First-principles data

formula	symmetry	functional	result
LiEuO2	Pnma	DFT (r2SCAN)	stiffness coefficient c44 40.6 GPa; stiffness coefficient c55 63.1 GPa; stiffness coefficient c66 38.5 GPa
V11Ga	Immm	DFT (r2SCAN)	stiffness coefficient c44 39.4 GPa; stiffness coefficient c55 55.3 GPa; stiffness coefficient c66 42.9 GPa
Nb3GaSi	Cmmm	DFT (r2SCAN)	stiffness coefficient c44 135 GPa; stiffness coefficient c55 137 GPa; stiffness coefficient c66 105 GPa
PdAl2Cl8	No. 14	r2SCAN+rVV10	stiffness coefficient c11 13.8 GPa; stiffness coefficient c12 12.3 GPa; stiffness coefficient c13 8.3 GPa; stiffness coefficient c22 20.4 GPa; stiffness coefficient c23 6.9 GPa; stiffness coefficient c33 13.5 GPa
Sr3YCrO6	No. 167	r2SCAN+U	stiffness coefficient c11 193 GPa; stiffness coefficient c12 72.2 GPa; stiffness coefficient c13 57.3 GPa; stiffness coefficient c33 296 GPa; stiffness coefficient c44 65.9 GPa; stiffness coefficient c14 9.0 GPa
POCl3	Pnma	r2SCAN+rVV10	stiffness coefficient c44 9.0 GPa; stiffness coefficient c55 9.1 GPa; stiffness coefficient c66 7.3 GPa
RbHS2O7	No. 14	DFT (r2SCAN)	stiffness coefficient c46 0.4 GPa
C6H8AgIN2	No. 2	r2SCAN+rVV10	stiffness coefficient c45 0.7 GPa; stiffness coefficient c46 1.2 GPa; stiffness coefficient c56 1.0 GPa
ScTaP2	No. 160	DFT (r2SCAN)	stiffness coefficient c11 248 GPa; stiffness coefficient c12 80.5 GPa; stiffness coefficient c13 101 GPa; stiffness coefficient c33 259 GPa; stiffness coefficient c44 118 GPa; stiffness coefficient c14 -20.8 GPa
BaNiP2O7	P-1	r2SCAN+U	stiffness coefficient c11 198 GPa; stiffness coefficient c12 36.0 GPa; stiffness coefficient c13 49.2 GPa; stiffness coefficient c22 70.3 GPa; stiffness coefficient c23 26.3 GPa; stiffness coefficient c33 140 GPa
TaRhPt4	No. 12	DFT (r2SCAN)	stiffness coefficient c11 436 GPa; stiffness coefficient c12 210 GPa; stiffness coefficient c13 192 GPa; stiffness coefficient c22 420 GPa; stiffness coefficient c23 196 GPa; stiffness coefficient c33 472 GPa
CaLaFeO4	No. 107	r2SCAN+U	stiffness coefficient c11 253 GPa; stiffness coefficient c12 85.3 GPa; stiffness coefficient c13 126 GPa; stiffness coefficient c33 232 GPa; stiffness coefficient c44 82.8 GPa; stiffness coefficient c66 70.5 GPa